Simulation summary

r²SCAN predicts that Mn₅Rh₃ in Cmmm has an occupation n_3d per Mn atom of 5.5, an occupied Mn 3d band center relative to the Fermi level of -3.23 eV, an occupation n_4d per Rh atom of 8.5 and an occupied Rh 4d band center relative to the Fermi level of -2.60 eV. r2SCAN+rVV10 predicts that Ca₅Zn₂Bi₅ in C2/m has an occupation n_3d per Zn atom of 10, an occupied Zn 3d band center relative to the Fermi level of -8.05 eV, an occupation n_6s per Bi atom of 1.9, an occupied Bi 6s band center relative to the Fermi level of -11.30 eV, an occupation n_6p per Bi atom of 4.5 and an occupied Bi 6p band center relative to the Fermi level of -2.71 eV. r²SCAN predicts that Mg4Ag2Zn3 in P-3m1 has an occupation n_4d per Ag atom of 9.9, an occupied Ag 4d band center relative to the Fermi level of -5.69 eV, an occupation n_3d per Zn atom of 10 and an occupied Zn 3d band center relative to the Fermi level of -7.79 eV. r²SCAN gives lanthanum dititanate pyrochlore an occupation n_2p per O atom of 4.8 and a normalized first moment of the occupied O 2p projected density of states about the VBM of -1.93 eV.